Formula	System	Theory	Shortest H-Si distance from the solute [Å]	Atoms-in-molecules (AIM) charge of the H solute atom [e]	Hirshfeld-partitioned magnetic moment of solute H [μ_B]	Voronoi volume of the H solute [Å^3]
interstitial H at the Σ3 (112)[1-10] symmetric tilt grain boundary in diamond-cubic Si	most stable site, charge 0, one solute atom per 1.45 nm²	DFT (r2SCAN)	1.51	-0.67	0.01	21.1